BEEF-vdW on rescaled rev-vdW-DF2 geometries gives the Si-terminated ZrSi2(021) surface with one Si atom at 0.4 Å depth replaced by Mg (b > a > c) (remark: the same calculation in rev-vdW-DF2 missed its lab check on pure metals) a Mg_Si defect formation energy with chemical potentials from solid Mg and solid Si of 0.49 eV and an E_seg (vs. equivalent site 5.3 Å deep, negative when this site is preferred) of -0.73 eV. r²SCAN predicts that yttrium in place of an ruthenium atom in amorphous Ru70Ta30 (averaged over sites) (remark: not checked against measurements; a learned potential made the glass) has a substitutional formation energy referenced to bulk Y and bulk Ru of 0.85 eV. BEEF-vdW on rescaled rev-vdW-DF2 geometries predicts that C49-TiSi2(021), Si-terminated, with one Si at 0.3 Å depth replaced by Ge (a < c < b axis convention) (remark: the same calculation in rev-vdW-DF2 missed its lab check on pure metals; the real surface would probably be partly covered by its own adatoms) has a Ge_Si defect formation energy with chemical potentials from solid Ge and solid Si of -0.35 eV and an E_seg (vs. equivalent site 5.1 Å deep, negative when this site is preferred) of -0.75 eV. r2SCAN+rVV10 on rescaled rev-vdW-DF2 geometries gives one Sb atom filling a single Ti vacancy 5.1 Å beneath the Si/Ti-terminated (0001) facet of Ti5Si3 (remark: the same calculation in rev-vdW-DF2 missed its lab check on pure metals; the slab may have a lower magnetic state) an energy change on replacing one titanium atom with antimony drawn from gaseous SbH3 less 3/2 H2, the removed atom going to solid titanium of 1.41 eV. r²SCAN gives tungsten in place of an titanium atom in amorphous TiB2 (averaged over sites) (remark: not checked against measurements; a learned potential made the glass) a substitutional formation energy referenced to bulk W and bulk Ti of 1.37 eV. RPBE on rescaled rev-vdW-DF2 geometries predicts that Rh in place of one W atom 2.2 Å below the W(110) surface (remark: the same calculation in rev-vdW-DF2 missed its lab check on pure metals) has a Rh_W defect formation energy with chemical potentials from solid Rh and solid W of 0.78 eV and an E_seg (vs. equivalent site 4.4 Å deep, negative when this site is preferred) of -0.03 eV. r2SCAN+rVV10 on rescaled rev-vdW-DF2 geometries gives one Pd atom filling a single Si vacancy 4.4 Å beneath the Co/Si-terminated (100) facet of CoSi (remark: the same calculation in rev-vdW-DF2 missed its lab check on pure metals; the slab may have a lower magnetic state; the clean slab may be magnetic) a Pd_Si defect formation energy with chemical potentials from solid Pd and solid Si of 2.44 eV. BEEF-vdW on rescaled rev-vdW-DF2 geometries predicts that Mg substituting for one Ni atom in the outermost layer of the ferromagnetic Ni(100) surface (remark: the same calculation in rev-vdW-DF2 missed its lab check on pure metals) has a substitution energy of Mg for Ni relative to solid Mg and ferromagnetic bulk Ni of -1.11 eV and an E_seg (vs. equivalent site 5.2 Å deep, negative when this site is preferred) of -0.90 eV. RPBE on r2SCAN geometries predicts that platinum in place of an titanium atom in amorphous Ti38B25N37 (averaged over sites) (remark: not checked against measurements; a learned potential made the glass) has a substitutional formation energy referenced to bulk Pt and bulk Ti of 2.72 eV. rev-vdW-DF2 gives rhodium substituting for a single nickel atom 0.7 Å beneath the nickel-terminated (100) surface of delta-Ni2Si (b < a < c setting) (remark: this method missed its lab check on pure metals; the clean slab may be magnetic) a substitution energy of Rh for Ni relative to solid Rh and ferromagnetic bulk Ni of -0.12 eV. r²SCAN gives gallium in place of an titanium atom in amorphous Ru50Ti50 (averaged over sites) (remark: not checked against measurements; a learned potential made the glass; only 1 site gave a value) a substitutional formation energy referenced to bulk Ga and bulk Ti of 0.05 eV. PBEsol on r2SCAN geometries predicts that silver in place of an tungsten atom in amorphous W39Si23N38 (averaged over sites) (remark: not checked against measurements; a learned potential made the glass) has a substitutional formation energy referenced to bulk Ag and bulk W of 1.22 eV. RPBE on rescaled rev-vdW-DF2 geometries predicts that one Ir atom filling a single Si vacancy 5.0 Å beneath the Ni/Si-terminated (010) facet of NiSi (b < a < c setting) (remark: the same calculation in rev-vdW-DF2 missed its lab check on pure metals) has an Ir_Si defect formation energy with chemical potentials from solid Ir and solid Si of 2.19 eV. r²SCAN gives Pd on Mo's site in amorphous Mo2C (mean over sites) (remark: not checked against measurements; a learned potential made the glass) a substitutional formation energy referenced to bulk Pd and bulk Mo of 0.61 eV. BEEF-vdW on rescaled rev-vdW-DF2 geometries predicts that TiN(100) with one N at 4.3 Å depth replaced by Ag (remark: the same calculation in rev-vdW-DF2 missed its lab check on pure metals) has an energy to substitute Ag for N, with Ag from Ag(s) and N released as gaseous NH3 minus 3/2 H2 of 7.95 eV. RPBE on rescaled rev-vdW-DF2 geometries gives H substituting for one Ru atom at a depth of 4.4 Å in Ru(10-11) (vacancy formation included, H at the side of the vacancy) (remark: the same calculation in rev-vdW-DF2 missed its lab check on pure metals) a substitution energy of H for Ru, H from gaseous ½ H2, Ru returned to solid Ru of 2.49 eV. BEEF-vdW on rescaled rev-vdW-DF2 geometries predicts that Ga incorporated at one Si lattice site in the surface plane of CoSi2(110) with mixed Co–Si termination (remark: the same calculation in rev-vdW-DF2 missed its lab check on pure metals) has an energy change on replacing one silicon atom with gallium drawn from gaseous GaH3 less 3/2 H2, the removed atom going to solid silicon of -1.33 eV and an E_seg (vs. equivalent site 3.8 Å deep, negative when this site is preferred) of -0.60 eV. rev-vdW-DF2 predicts that the Zr_Nb defect 3.3 Å beneath the Si-terminated (10-12) surface of NbSi2 (remark: this method missed its lab check on pure metals) has a Zr_Nb defect formation energy with chemical potentials from solid Zr and solid Nb of 0.01 eV and an E_seg (vs. equivalent site 4.1 Å deep, negative when this site is preferred) of -0.12 eV. PBEsol on r2SCAN geometries predicts that boron in place of an tungsten atom in amorphous Ru46W28N26 (averaged over sites) (remark: not checked against measurements; a learned potential made the glass; only 2 sites gave a value) has a substitutional formation energy referenced to bulk B and bulk W of 1.46 eV. BEEF-vdW on rescaled rev-vdW-DF2 geometries gives one Mg atom filling a single Ti vacancy 5.1 Å beneath the Si/Ti-terminated (210) facet of TiSi (cell axes ordered b < c < a) (remark: the same calculation in rev-vdW-DF2 missed its lab check on pure metals) a Mg_Ti defect formation energy with chemical potentials from solid Mg and solid Ti of 2.35 eV. BEEF-vdW on rescaled rev-vdW-DF2 geometries predicts that Sc in place of one Ir atom in the top plane of the stepped Ir(211) surface (remark: the same calculation in rev-vdW-DF2 missed its lab check on pure metals; run without spin, though it may be magnetic) has a Sc_Ir defect formation energy with chemical potentials from solid Sc and solid Ir of -3.01 eV and an E_seg (vs. equivalent site 4.6 Å deep, negative when this site is preferred) of -1.08 eV. RPBE on rescaled rev-vdW-DF2 geometries gives H occupying a single Si vacancy 1.4 Å below the MnP-type RhSi(011) surface with Si termination (lattice parameters b < a < c, off-centre H in the vacancy, with vacancy formation) (remark: the same calculation in rev-vdW-DF2 missed its lab check on pure metals) a substitution energy of H for Si, H from gaseous ½ H2, Si returned to solid Si of 2.33 eV and an E_seg (vs. equivalent site 4.2 Å deep, negative when this site is preferred) of -0.23 eV. RPBE on r2SCAN geometries predicts that tungsten in place of an nickel atom in amorphous Ni50Zr50 (averaged over sites) (remark: not checked against measurements; a learned potential made the glass; only 2 sites gave a value) has a substitutional formation energy referenced to bulk W and bulk Ni of 1.74 eV. PBEsol on r2SCAN geometries predicts that Ag on Pd's site in amorphous Pd80Si20 (mean over sites) (remark: not checked against measurements; a learned potential made the glass) has a substitutional formation energy referenced to bulk Ag and bulk Pd of 0.55 eV.